Simulation summary

The Ca_Ga-V_N associate in wurtzite GaN (charge +1, spin 1/2, about Cs symmetry, nucleus: Ga with 4 N at 1.93 to 2.03 Å, 6.27 Å from the atom with the most spin) was studied in r2SCAN on HSE06 geometries (remark: rough, as it's sensitive to the k-mesh; the isotropic part lacks core polarization; in a test radical the isotropic part was over 25% off the all-electron value), where its isotropic hf interaction constant a of ⁶⁹Ga equals 15.4 MHz and its Ga-69 dipolar hyperfine constant A_dip (A∥ = A_iso + 2A_dip) equals 1.08 MHz.

the reaction Ir(CH2CHCH2)2* → Ir(CH2CHCH2)(CH2CHCH)* + H* on Ir(111) was studied in harmonic transition-state theory on rev-vdW-DF2 (remark: this method missed its lab check on barriers), where its log10 k_fwd (s⁻¹) at 200 °C equals 9.6, its log10 k_fwd (s⁻¹) at 300 °C equals 10.1, its log10 k_fwd (s⁻¹) at 400 °C equals 10.5 and its log10 kb (s⁻¹ per site, unit coverages) at 300 °C equals 6.2.

Within RPBE, BaF₂ [Fm3̄m] (fluorite-type structure, in shear on (111) along [11-2], other stresses relaxed) (remark: not checked against measurements; in r2SCAN an instability sets in before the peak) is found to have an engineering shear strain γm corresponding to the stress maximum of 26.7 %.

Within r2SCAN+rVV10, Sc single atom + V_S(top) + V_S(bottom), nearest pair, in free-standing 1T-TiS₂ monolayer (remark: not checked against measurements; the empty opening is metastable; assumes that the spin changes freely) is found to have a through-plane migration barrier across the sheet from the landing site of 0.93 eV.

Be interstitial at the 90° Shockley partial dislocation in Si [Fd3̄m] (Burgers vector 1/6⟨112⟩, line along ⟨110⟩, glide plane (111), core structure: glide set, with the single-period reconstruction, one defect per 15.4 Å of line) was studied in r²SCAN, where its nearest-neighbor distance of Be at the dislocation core, charge state 0 equals 2.13 Å, its Löwdin charge on Be at the dislocation core in charge state 0 equals 1.37 e, its distance r from the core center, most stable site, charge state 0 equals 2.7 Å and its excess Voronoi cell volume in the defect-free core at its preferred segregation site (charge state 0) equals -0.1 %.

the reaction HCHO* → CH2* + O* on Mo(110) precovered with 2.3 acac per nm² (1.75 nm² cell, acac: acetylacetonate) was studied in optB88-vdW//rev-vdW-DF2 (remark: the same calculation in rev-vdW-DF2 missed its lab check on clean surfaces' barriers; the layer has a lower arrangement that the search missed; any barrier to entering the layer is left out), where its ETS − E(gas-phase reactant) equals -1.29 eV.

Within r2SCAN+rVV10, the band of the antisymmetric deformation of CH3 bonded to N (8 modes per cell) at the reacting site after the step SiMe2(NMe2)2 → SiMe2(NMe2)* + NMe2* on bare monoclinic HfO₂ (1̄11) slab (1.3 nm² cell) (remark: such values missed their lab check in r2SCAN+rVV10; the product may have lower forms) is found to have a min. harmonic freq. in the band of 1458 cm-1, a highest harmonic normal-mode frequency within the band of 1505 cm-1, a ν̃_harm (E ⊥ surface) of 1490 cm-1 and a harmonic vibrational wavenumber for polarisation in the surface plane of 1482 cm-1.

the aqueous cleavage of the Ga-As bond of Ga(OH)2(H2O)-AsH2 (a cluster model of GaAs) by acid hydrolysis with H3O⁺ (2 further explicit waters, etchant at 1 mol/L, hydrolysis) was studied in LC-ωPBE-D3(BJ)/SMD//B3LYP-D4 (remark: this method missed its lab check; includes the metal's uptake of water; the metal may hold too few waters), where its Gibbs free energy of the intermediate (bond intact, no new ligand other than water on the metal) relative to the separated reactants at 25 °C equals -7.2 kJ mol⁻¹ and its Gibbs free energy of the product complex relative to the separated reactants at 25 °C equals -5.5 kJ mol⁻¹.

Within HSE06, the F_O-Mg_Si associate in α-quartz SiO₂ [P3₂21] (net spin 0 μB at charge +1 and 1 μB at charge 0) (remark: it has rearranged away from the named sites; such values missed their lab check) is found to have a reorganisation energy λ for q = 0, starting at the q = +1 equilibrium geometry of 5.53 eV.

An O atom (bonded to 4 Zn; 2.74 Å from the defect) at interstitial H (charge -1; as H on metal; nearest metals Zn at 1.6 Å, Zn at 1.8 Å, Ga at 2.5 Å, Zn at 3.1 Å and Zn at 3.3 Å) in amorphous In-Ga-Zn-O (In:Ga:Zn = 1:3:6) was studied in r²SCAN (remark: such values missed their lab check; a learned potential made the glass; usually not the lowest form at this charge; the sign means little, as η is near 1), where its C_Q(¹⁷O) equals -1.30 MHz and its asymmetry parameter η of the electric field gradient tensor equals 0.92.

Within LC-ωPBE-D3(BJ)/SMD//B3LYP-D4 with no outer waters, the aqueous conversion of [La(C5H7O2)(OH)(H2O)4]⁺ (distorted pentagonal bipyramidal, singlet, ligand bound by 2 carbonyl O) to [La(C5H7O2)(OH)(H2O)3]⁺ (trigonal prismatic, singlet, ligand bound by 2 carbonyl O) (balanced by liquid water; ligand, in any protonation state: acetylacetonate) (remark: not checked against measurements) is found to have a standard Gibbs free energy change at 25 °C of -0.6 kJ mol⁻¹.

Within RPBE ΔSCF on r2SCAN+rVV10 geometries, a C atom (bonded to 2 H, O and C; one of 4 alike) of intact adsorbed Si(OEt)4 on bare (110)-oriented tungsten surface (coverage 0.88 per nm²) (remark: not checked against measurements; partly dissociated, with a bond stretched by over 18%; at best metastable, as a reacted form is lower) is found to have a core-level C 1s binding-energy shift (relative to C bonded to 2 H, O and C in gaseous Si(OEt)4, after adding the adsorbate-free surface's work function) of -0.70 eV.